Relaxed structures from a DFT study of interstitial H near the interface of amorphous HfO2 on amorphous Al2O3

They can include metastable forms and reference structures, such as a clean host or a free molecule. Learned potentials proposed many of the starting structures, and made any amorphous part.

A periodic cell (Al52HHf40O158, charge -1), relaxed in r2SCAN:
251
Lattice="11 0 0 0 11 0 0 0 23.3476" pbc="T T T"
Al 7.775 5.742 0.028
Al 3.305 7.192 0.037
O 0.756 4.541 0.152
Hf 0.038 6.575 0.284
Hf 1.197 9.539 0.329
Hf 4.709 2.315 0.444
O 2.417 0.2 0.5
O 9.671 3.093 0.51
O 3.758 5.488 0.537
O 7.082 7.267 0.643
Hf 8.169 1.849 0.811
Hf 4.504 10.025 0.991
Hf 8.033 8.964 1.118
O 1.73 7.646 1.175
O 9.997 8.215 1.166
O 4.415 7.859 1.345
O 8.593 10.984 1.448
O 7.473 4.991 1.628
O 0.995 1.97 1.667
O 6.29 9.854 1.84
O 5.058 3.78 1.942
Hf 5.362 5.856 1.873
O 4.38 1.152 1.989
O 10.175 5.632 2.023
Hf 0.048 3.78 2.175
O 0.819 9.934 2.308
O 7.002 1.76 2.539
O 3.376 9.952 2.639
Hf 2.335 0.761 2.753
O 1.627 4.448 3.042
Hf 2.882 8.011 3.098
Hf 10.629 8.431 3.149
O 8.42 9.07 3.19
O 3.881 6.289 3.319
Hf 8.426 5.26 3.393
Hf 7.352 10.938 3.419
O 9.525 3.457 3.54
O 6.58 6.474 3.524
Hf 5.297 2.649 3.648
O 1.136 7.267 3.714
O 3.492 1.845 4.124
O 9.411 6.987 4.163
O 8.99 0.596 4.434
O 1.261 0.893 4.433
O 7.081 3.947 4.367
O 4.511 4.239 4.61
Hf 2.61 5.136 4.617
Hf 7.478 7.953 4.781
O 6.369 9.752 4.771
O 6.451 1.51 5.034
O 3.244 8.552 4.963
O 10.741 9.213 4.971
Hf 8.383 2.495 5.13
Hf 10.761 0.158 5.484
O 1.893 3.493 5.542
Hf 5.704 5.561 5.658
O 7.75 6.03 5.732
O 5.774 7.586 5.904
O 10.019 5.005 6.021
O 1.3 6.025 6.022
Hf 10.534 7.162 6.033
O 4.207 0.261 6.059
Hf 2.66 1.635 6.104
Hf 4.655 9.274 6.077
O 10.262 2.083 6.24
O 8.618 8.553 6.279
O 3.792 5.9 6.433
O 1.455 0.034 6.795
O 4.387 2.822 6.997
O 8.04 3.187 6.961
Hf 0.592 4.081 6.985
O 7.741 0.834 7.194
Hf 5.67 1.217 7.172
O 0.928 8.225 7.252
O 9.946 10.586 7.372
O 6.256 5.038 7.541
Hf 8.428 5.099 7.457
Hf 2.512 6.95 7.638
Hf 7.968 9.855 7.637
O 5.893 10.149 7.737
O 1.66 2.446 7.803
O 9.754 6.77 7.83
O 3.686 8.688 7.862
Hf 9.331 1.693 8.162
Hf 0.674 9.952 8.31
O 10.061 3.792 8.406
O 1.524 5.279 8.355
O 3.847 0.766 8.646
Hf 4.907 4.008 8.658
O 6.017 2.304 8.941
O 8.076 8.648 9.156
O 0.074 0.898 9.296
O 4.111 5.902 9.325
O 8.362 5.464 9.523
Hf 4.279 9.913 9.458
Hf 2.212 1.659 9.588
O 3.19 3.518 9.689
Hf 9.438 7.296 9.798
O 2.109 10.323 9.766
O 2.082 7.293 9.86
O 10.913 8.747 9.851
O 8.828 2.264 10.042
O 5.743 8.465 10.046
Hf 2.168 5.244 10.258
Hf 9.597 4.1 10.444
O 5.839 10.914 10.468
O 0.775 3.779 10.551
O 5.658 3.972 10.789
Hf 5.643 1.851 10.906
Hf 4.599 7.112 10.887
Hf 7.401 9.644 10.9
O 10.55 6.025 11.007
Hf 10.091 0.678 11.132
O 3.736 1.496 11.238
O 3.571 8.876 11.23
Hf 1.474 8.841 11.28
O 8.504 7.929 11.514
O 1.262 1.447 11.565
O 8.183 0.323 11.865
O 3.181 5.957 11.993
O 6.208 6.488 12.018
O 10.172 2.68 12.119
O 8.293 4.444 12.063
Al 6.556 4.736 12.056
O 10.935 10.083 12.095
Al 0.913 3.155 12.201
Al 2.728 1.19 12.692
O 6.451 2.1 12.76
Al 10.733 6.259 12.757
O 1.098 7.432 12.829
H 9.542 2.894 12.866
Al 7.523 7.413 12.926
O 6.883 9.143 12.945
O 0.588 4.727 13.121
O 2.095 10.47 13.22
Al 8.08 1.254 13.388
O 2.251 2.899 13.36
O 4.229 0.632 13.641
O 9.071 6.358 13.582
Al 2.712 6.625 13.605
O 9.788 0.711 13.772
Al 0.308 10.664 13.847
O 6.581 4.584 13.864
Al 8.357 4.625 13.989
O 3.514 8.2 14.003
Al 5.584 1.543 14.214
O 8.739 2.854 14.167
Al 3.548 10.018 14.252
O 4.369 5.872 14.468
O 6.981 0.486 14.607
Al 6.821 9.695 14.625
Al 1.516 4.082 14.674
O 6.751 7.336 14.717
O 0.868 1.198 14.908
Al 10.259 2.089 14.974
Al 4.884 7.54 15.002
Al 5.369 4.613 15.126
O 1.94 5.836 15.063
O 10.822 9.634 15.214
O 5.166 9.493 15.283
O 5.202 2.804 15.412
O 10.846 3.789 15.397
O 8.216 9.192 15.613
O 8.423 5.182 15.798
O 3.072 10.816 15.781
Al 8.199 7.329 15.872
Al 2.204 1.351 16.038
O 2.415 3.205 15.986
O 9.966 7.078 16.218
Al 9.313 10.422 16.347
O 9.633 1.23 16.363
Al 10.249 5.186 16.448
Al 0.047 8.456 16.505
O 4.289 7.341 16.671
Al 2.284 6.271 16.799
O 5.843 4.902 16.877
Al 4.339 10.304 16.997
O 1.619 7.931 17.15
Al 5.498 2.399 17.176
Al 7.624 4.678 17.335
O 5.297 0.725 17.362
O 7.243 2.859 17.367
O 0.729 5.521 17.359
O 7.352 7.171 17.47
Al 8.496 1.655 17.597
O 10.338 9.703 17.635
O 8.004 10.98 17.614
O 2.487 1.563 17.749
Al 2.533 3.402 17.78
Al 5.604 7.621 17.797
O 3.191 5.183 17.896
O 9.586 4.399 17.95
O 5.513 9.335 18.019
O 2.951 10.081 18.202
O 4.408 3.177 18.422
Al 4.899 4.992 18.459
Al 2.107 8.668 18.688
Al 6.846 10.271 18.691
O 1.161 3.555 18.95
Al 0.158 5.065 19.037
O 9.143 2.066 19.15
O 7.609 5.144 19.071
O 5.315 6.597 19.17
Al 10.683 10.385 19.242
Al 2.685 0.521 19.252
Al 8.003 6.997 19.265
O 9.724 6.905 19.51
O 7.645 8.885 19.495
O 0.851 0.645 19.55
Al 8.818 3.863 19.595
O 0.674 8.999 19.682
O 3.06 7.938 19.945
O 1.115 6.275 19.972
O 6.699 0.455 20.084
Al 0.993 2.318 20.201
O 2.746 2.011 20.288
O 5.348 4.461 20.278
Al 3.97 3.234 20.404
O 9.441 10.785 20.402
Al 8.263 1.294 20.539
Al 10.997 7.572 20.477
O 3.78 10.668 20.537
O 10.262 4.258 20.555
Al 2.689 6.337 20.794
O 7.827 3.06 20.85
Al 5.727 6.117 20.992
O 7.262 7.008 20.988
O 2.978 4.559 21.129
Al 3.983 8.91 21.144
Al 7.251 8.743 21.209
Al 5.286 0.333 21.259
O 5.07 2.265 21.419
O 5.666 9.401 21.521
Al 6.387 3.518 21.649
O 4.328 6.994 21.72
O 0.484 2.444 21.909
O 0.057 8.112 22.183
Al 9.524 10.637 22.157
O 8.464 1.029 22.305
Al 10.38 3.904 22.367
O 6.408 5.127 22.413
O 1.941 6.386 22.437
O 8.368 9.32 22.453
O 9.434 5.567 22.738
O 3.126 8.994 22.779
Al 2.509 4.602 22.916
O 0.07 10.978 22.874
O 5.189 0.413 23.036
O 2.842 2.837 23.229
Al 1.361 1.596 23.28
O 6.633 2.756 23.289

A periodic cell (Al52HHf40O158, charge +1), relaxed in r2SCAN:
251
Lattice="11 0 0 0 11 0 0 0 23.3476" pbc="T T T"
Al 3.302 7.168 0.04
O 0.743 4.522 0.147
Hf 0.04 6.564 0.23
Hf 1.185 9.504 0.341
Hf 4.683 2.28 0.431
O 2.407 0.174 0.535
O 9.657 3.09 0.513
O 3.741 5.457 0.545
O 7.122 7.285 0.607
Hf 8.162 1.846 0.814
Hf 4.511 10.002 0.99
O 10.059 8.243 1.139
Hf 8.074 8.96 1.092
O 1.729 7.61 1.185
O 4.416 7.826 1.35
O 8.585 10.992 1.486
O 7.463 4.992 1.585
O 0.965 1.944 1.662
O 6.311 9.829 1.805
O 5.049 3.743 1.948
Hf 5.347 5.809 1.852
O 4.413 1.12 1.992
O 10.183 5.659 2.017
Hf 0.054 3.773 2.135
O 0.867 9.863 2.352
O 7.062 1.773 2.635
Hf 2.312 0.707 2.73
O 3.421 9.928 2.67
O 1.647 4.416 3.007
Hf 2.892 7.99 3.087
Hf 10.664 8.304 3.138
O 8.434 9.03 3.173
Hf 8.425 5.274 3.331
O 3.906 6.277 3.345
Hf 7.354 10.886 3.377
O 9.525 3.484 3.522
O 6.588 6.459 3.492
Hf 5.267 2.622 3.655
O 1.176 7.15 3.724
O 3.453 1.807 4.096
O 9.416 6.963 4.181
O 7.053 3.966 4.333
O 1.205 0.852 4.401
O 8.935 0.542 4.494
O 4.48 4.228 4.584
Hf 2.569 5.135 4.568
Hf 7.456 7.933 4.737
O 6.33 9.73 4.733
Hf 8.368 2.501 5.02
O 3.2 8.472 4.989
O 10.769 9.13 4.973
O 6.426 1.541 5.147
Hf 10.735 0.083 5.466
O 1.833 3.496 5.505
Hf 5.744 5.533 5.583
O 7.764 6.02 5.712
O 5.719 7.535 5.85
Hf 2.579 1.606 6.02
Hf 4.621 9.256 6.044
O 4.12 0.224 6.104
O 10.091 5.1 6.12
O 1.393 6.053 6.085
Hf 10.562 7.17 6.082
O 10.279 2.063 6.177
O 8.551 8.6 6.234
O 3.868 5.608 6.694
O 1.401 0.001 6.784
O 4.235 2.752 6.831
O 8.12 3.18 6.87
Hf 0.653 4.105 7.013
Hf 5.605 1.243 7.178
O 0.919 8.194 7.341
O 9.883 10.627 7.4
O 6.306 5.002 7.485
Hf 8.434 5.112 7.469
O 7.685 0.846 7.567
Hf 7.911 9.847 7.587
Hf 2.54 6.936 7.75
O 5.868 10.101 7.676
O 1.654 2.416 7.808
O 9.604 6.924 7.851
O 3.714 8.659 7.88
Hf 9.402 1.812 8.053
Hf 4.622 4.187 8.269
Hf 0.668 9.946 8.335
O 10.061 3.806 8.399
O 1.57 5.22 8.423
O 5.902 2.592 8.742
O 4.004 0.837 8.767
O 0.033 0.853 9.278
O 4.052 5.959 9.323
O 8.379 9.233 9.361
O 8.403 5.481 9.54
Hf 4.358 9.902 9.459
Hf 2.238 1.641 9.611
O 3.25 3.481 9.727
O 2.161 10.339 9.709
O 1.998 7.256 9.891
Hf 9.453 7.373 9.859
O 10.945 8.804 9.945
O 8.895 2.194 10.033
O 5.832 8.452 10.041
O 5.942 0.011 10.411
Hf 2.14 5.235 10.364
Hf 9.598 4.108 10.494
Hf 5.405 2.042 10.611
O 0.723 3.745 10.588
O 5.552 4.042 10.92
Hf 4.68 7.048 10.909
O 10.558 6.064 10.984
Hf 7.289 9.651 11.091
Hf 10.269 0.779 11.174
O 3.636 8.828 11.169
O 3.683 1.388 11.276
Hf 1.53 8.871 11.341
H 7.651 2.261 11.445
O 1.295 1.423 11.53
O 8.437 7.886 11.509
O 8.447 0.134 11.863
O 3.227 5.985 12.005
O 6.257 6.455 12.047
O 6.945 2.114 12.117
O 8.369 4.418 12.075
Al 6.608 4.69 12.088
O 10.964 10.151 12.159
O 10.171 2.419 12.325
Al 0.814 3.101 12.251
Al 2.727 1.207 12.75
Al 10.743 6.273 12.761
O 1.123 7.441 12.814
Al 7.551 7.327 12.991
O 6.814 9.061 12.978
O 0.599 4.744 13.059
O 2.136 10.41 13.135
O 2.217 2.91 13.336
Al 8.14 1.258 13.373
O 9.097 6.334 13.583
Al 2.76 6.618 13.634
O 4.156 0.699 13.779
O 6.651 4.573 13.861
Al 0.325 10.606 13.886
Al 8.431 4.506 14.028
O 3.545 8.195 14
Al 3.506 9.99 14.239
O 9.562 0.41 14.251
O 8.613 2.746 14.35
O 6.865 0.499 14.396
O 4.398 5.911 14.501
Al 1.493 4.068 14.649
Al 6.847 9.716 14.618
O 0.845 1.181 14.766
O 6.772 7.326 14.761
Al 5.351 1.235 14.911
Al 10.194 2.098 14.984
Al 4.918 7.569 15.031
Al 5.436 4.665 15.106
O 1.947 5.809 15.05
O 10.975 9.515 15.193
O 10.791 3.833 15.307
O 5.171 9.556 15.256
O 5.197 2.931 15.39
O 8.259 9.221 15.566
O 8.415 5.173 15.814
O 2.922 10.683 15.779
Al 8.208 7.378 15.918
Al 2.111 1.279 16.032
O 2.314 3.136 15.978
Al 9.45 10.54 16.079
O 9.954 7.069 16.255
Al 10.21 5.174 16.439
O 9.89 1.338 16.549
Al 0.04 8.436 16.551
O 5.17 0.86 16.701
O 4.38 7.483 16.709
Al 2.203 6.218 16.799
O 5.863 4.879 16.908
Al 4.308 10.262 16.932
Al 5.509 2.554 17.146
O 1.625 7.889 17.168
O 0.692 5.474 17.35
O 7.258 2.841 17.411
Al 7.651 4.65 17.354
O 7.979 0.065 17.507
O 7.368 7.234 17.51
O 10.308 9.764 17.546
Al 8.587 1.691 17.617
O 2.495 1.507 17.735
Al 2.515 3.355 17.759
O 3.196 5.167 17.839
Al 5.655 7.747 17.859
O 9.563 4.366 17.95
O 5.6 9.509 18.006
O 3.013 10.062 18.219
O 4.395 3.153 18.423
Al 4.892 5.043 18.453
Al 2.132 8.655 18.678
Al 7.039 10.253 18.708
O 1.162 3.541 18.942
Al 0.148 5.052 19.041
O 7.611 5.149 19.085
O 9.154 2.085 19.207
O 5.317 6.652 19.181
Al 10.664 10.398 19.165
Al 2.666 0.499 19.269
Al 8.028 6.967 19.279
O 9.75 6.854 19.497
O 7.706 8.853 19.53
O 0.846 0.628 19.551
Al 8.813 3.869 19.62
O 0.65 8.996 19.602
O 1.136 6.265 19.947
O 3.044 7.944 19.974
O 6.713 0.464 20.053
Al 0.978 2.305 20.192
O 2.737 2.002 20.282
O 5.332 4.477 20.252
Al 3.961 3.228 20.386
Al 0.019 7.572 20.434
O 9.433 10.786 20.36
Al 8.261 1.317 20.559
O 10.272 4.261 20.557
O 3.771 10.663 20.556
Al 2.687 6.328 20.8
O 7.832 3.083 20.899
Al 5.716 6.119 20.989
O 7.276 6.981 21.013
O 2.976 4.547 21.132
Al 5.293 0.317 21.24
Al 7.263 8.715 21.237
Al 3.979 8.908 21.161
O 5.068 2.262 21.405
O 5.677 9.389 21.506
Al 6.367 3.515 21.661
O 4.321 6.986 21.735
O 0.463 2.423 21.904
O 0.076 8.106 22.146
Al 9.555 10.634 22.107
O 8.484 1.015 22.315
Al 10.367 3.883 22.354
O 6.362 5.12 22.425
O 1.933 6.364 22.439
O 8.403 9.323 22.44
O 9.431 5.554 22.725
O 3.121 8.979 22.8
Al 2.499 4.572 22.908
O 0.083 10.963 22.873
O 5.17 0.392 23.02
O 2.817 2.805 23.228
Al 1.334 1.559 23.271
O 6.611 2.73 23.306
Al 7.763 5.752 23.327

A periodic cell (Al52HHf40O158, charge +1), relaxed in r2SCAN:
251
Lattice="11 0 0 0 11 0 0 0 23.3476" pbc="T T T"
Al 3.326 7.159 0.042
O 0.775 4.509 0.145
Hf 0.076 6.55 0.23
Hf 1.216 9.492 0.334
Hf 4.716 2.275 0.436
O 2.442 0.161 0.535
O 9.689 3.09 0.511
O 3.765 5.451 0.554
O 7.151 7.291 0.569
Hf 8.191 1.848 0.805
Hf 4.543 9.99 0.991
O 10.098 8.23 1.146
Hf 8.116 8.949 1.098
O 1.762 7.606 1.194
O 4.45 7.81 1.349
O 8.613 10.989 1.459
O 7.506 5.012 1.566
O 0.989 1.931 1.661
Hf 5.405 5.796 1.811
O 6.344 9.81 1.798
O 5.089 3.74 1.939
O 4.439 1.119 2.002
O 10.232 5.659 2.017
Hf 0.089 3.763 2.134
O 0.905 9.865 2.346
O 7.084 1.776 2.617
Hf 2.32 0.682 2.732
O 3.465 9.914 2.68
O 1.688 4.402 2.999
Hf 2.975 7.969 3.093
Hf 10.754 8.274 3.129
O 8.489 9.053 3.163
Hf 8.47 5.29 3.324
Hf 7.39 10.898 3.346
O 4.013 6.272 3.394
O 6.641 6.506 3.445
O 9.557 3.495 3.522
Hf 5.255 2.6 3.648
O 1.268 7.107 3.71
O 3.432 1.791 4.089
O 9.48 6.978 4.167
O 7.076 3.993 4.296
O 1.199 0.83 4.404
O 8.945 0.558 4.487
O 4.471 4.194 4.571
Hf 2.565 5.149 4.576
Hf 7.517 7.981 4.72
O 6.365 9.77 4.711
Hf 8.391 2.515 5.016
O 3.228 8.446 5.008
O 10.816 9.117 4.956
O 6.428 1.579 5.14
Hf 5.758 5.599 5.389
Hf 10.729 0.07 5.474
O 1.826 3.514 5.532
O 7.81 6.055 5.628
O 5.792 7.586 5.824
Hf 2.545 1.58 6.021
Hf 4.658 9.274 6.028
O 4.105 0.218 6.09
O 10.096 5.106 6.148
O 1.352 6.072 6.093
Hf 10.538 7.185 6.096
O 10.288 2.064 6.167
O 8.588 8.644 6.235
O 3.886 5.722 6.551
O 4.189 2.711 6.727
O 1.367 10.972 6.808
O 8.162 3.2 6.864
Hf 5.609 1.265 7.139
Hf 0.67 4.115 7.056
O 6.289 4.984 7.257
Hf 8.396 5.136 7.415
O 0.9 8.218 7.358
O 9.868 10.666 7.421
O 7.686 0.866 7.52
Hf 7.904 9.875 7.601
Hf 2.537 7.021 7.657
O 5.872 10.142 7.658
O 1.609 2.382 7.833
O 9.581 6.94 7.857
O 3.739 8.697 7.854
Hf 4.591 4.234 8.006
Hf 9.404 1.828 8.068
O 1.921 5.116 8.325
Hf 0.595 9.974 8.387
O 10.087 3.84 8.464
O 5.925 2.712 8.631
O 4.012 0.905 8.758
O 10.939 0.863 9.41
O 8.396 9.313 9.396
Hf 4.28 9.997 9.445
O 8.223 5.54 9.463
O 4.438 5.754 9.463
O 3.549 3.342 9.624
Hf 2.069 1.702 9.715
O 2.092 10.43 9.682
O 2.38 7.157 9.776
Hf 9.394 7.348 9.865
O 0.033 8.616 9.931
O 8.75 2.189 9.965
O 5.782 8.572 10.04
Hf 2.529 5.101 10.277
O 5.852 0.092 10.408
Hf 5.164 2.047 10.388
O 1.216 3.604 10.508
Hf 9.316 4.098 10.494
Hf 4.556 7.218 10.854
O 10.404 5.935 10.963
Hf 7.228 9.732 11.091
O 3.55 8.993 11.186
Hf 10.084 0.953 11.334
O 3.504 1.32 11.256
Hf 1.445 8.978 11.424
O 5.458 3.662 11.481
O 8.372 7.926 11.488
O 1.124 1.413 11.744
O 8.183 0.356 11.852
O 10.159 2.902 11.979
O 8.097 4.463 12.045
O 3.253 5.989 12.01
O 6.113 6.579 12.048
O 10.863 10.131 12.079
Al 0.885 3.227 12.205
Al 6.399 4.858 12.21
H 6.001 2.709 12.641
Al 10.727 6.246 12.702
Al 2.66 1.213 12.811
O 1.071 7.452 12.754
Al 7.5 7.384 12.966
O 6.832 9.133 12.993
O 6.302 1.88 13.067
O 0.688 4.813 13.072
O 2.034 10.376 13.172
O 2.24 2.945 13.36
Al 8.007 1.307 13.461
O 9.069 6.326 13.532
O 9.818 0.836 13.636
Al 2.722 6.589 13.623
O 4.063 0.65 13.847
Al 0.272 10.696 13.835
Al 8.368 4.577 13.995
O 6.606 4.715 13.96
O 3.477 8.179 13.994
O 8.619 2.842 14.294
Al 3.443 9.97 14.273
O 4.355 5.909 14.511
O 7.073 0.361 14.695
Al 5.49 1.323 14.653
Al 1.533 4.075 14.673
Al 6.833 9.602 14.712
O 6.752 7.392 14.752
O 0.873 1.197 14.852
Al 10.22 2.148 14.905
Al 4.857 7.567 15.035
O 1.937 5.83 15.081
Al 5.371 4.676 15.176
O 10.77 9.661 15.181
O 10.826 3.836 15.317
O 5.123 9.48 15.268
O 5.168 2.942 15.404
O 8.241 9.137 15.681
O 8.428 5.241 15.819
O 2.861 10.601 15.827
Al 8.224 7.29 15.922
Al 2.185 1.267 16.041
O 2.358 3.148 16
O 10.011 7.08 16.202
O 9.643 1.224 16.305
Al 9.309 10.422 16.341
Al 10.252 5.193 16.433
Al 0.067 8.479 16.475
O 5.173 0.818 16.624
O 4.344 7.423 16.729
Al 2.245 6.241 16.82
O 5.874 4.935 16.921
Al 4.324 10.258 16.906
Al 5.473 2.465 17.108
O 1.631 7.923 17.144
Al 7.649 4.651 17.342
O 7.224 2.833 17.368
O 0.72 5.492 17.373
O 7.385 7.198 17.525
Al 8.524 1.669 17.561
O 10.361 9.716 17.616
O 8.019 10.994 17.63
O 2.539 1.504 17.75
Al 2.546 3.354 17.771
Al 5.656 7.699 17.849
O 9.577 4.351 17.919
O 3.213 5.162 17.877
O 5.611 9.464 17.995
O 3.057 10.056 18.246
O 4.428 3.138 18.421
Al 4.919 5.016 18.466
Al 2.156 8.654 18.674
Al 7.008 10.193 18.774
O 1.183 3.527 18.942
Al 0.172 5.041 19.044
O 9.146 2.057 19.135
O 7.633 5.119 19.084
O 5.349 6.63 19.201
Al 10.714 10.373 19.223
Al 2.703 0.49 19.277
Al 8.041 6.936 19.294
O 9.767 6.838 19.509
O 0.877 0.625 19.557
Al 8.837 3.838 19.588
O 7.71 8.808 19.573
O 0.703 8.982 19.651
O 1.151 6.242 19.97
O 3.076 7.92 19.961
O 6.723 0.438 20.074
Al 1.015 2.301 20.2
O 2.768 1.99 20.294
O 5.363 4.453 20.262
Al 3.993 3.212 20.391
Al 0.041 7.552 20.445
O 9.461 10.78 20.375
Al 8.286 1.294 20.534
O 10.289 4.221 20.541
O 3.797 10.649 20.578
Al 2.713 6.312 20.797
O 7.855 3.056 20.87
Al 5.733 6.096 20.999
O 7.311 6.932 21.05
O 3.007 4.534 21.137
Al 4.002 8.888 21.159
Al 5.315 0.304 21.262
Al 7.283 8.668 21.283
O 5.093 2.244 21.414
O 5.7 9.364 21.528
Al 6.399 3.495 21.652
O 4.343 6.972 21.74
O 0.496 2.414 21.908
Al 9.574 10.639 22.125
O 0.104 8.092 22.156
O 8.509 1.022 22.303
Al 10.398 3.872 22.348
O 6.369 5.095 22.442
O 1.963 6.353 22.443
O 8.439 9.316 22.448
O 9.47 5.545 22.712
O 3.147 8.965 22.801
Al 2.53 4.56 22.912
O 0.113 10.957 22.875
O 5.21 0.384 23.038
O 2.849 2.795 23.235
Al 1.368 1.548 23.273
O 6.643 2.723 23.298
Al 7.795 5.758 23.289
